Simulation summary

Task: estimate the r²SCAN+D3(BJ) result for triclinic CuClI (space group No. 2) (+0.75% [100] uniaxial strain).
Answer: a-axis length 4.130 angstrom, unit-cell edge length b 6.435 angstrom, c 6.699 angstrom, calculated density 4.841 g cm⁻³, average nearest-neighbor distance 2.371 angstrom and smallest first-neighbour distance of chlorine 2.279 angstrom